Simulation summary

We ran MS-B86bl on Ag2 Au1 Cs4 Cu1 Te4 (space group Imm2, No. 44) and found that its heat of formation is -0.64 eV per atom.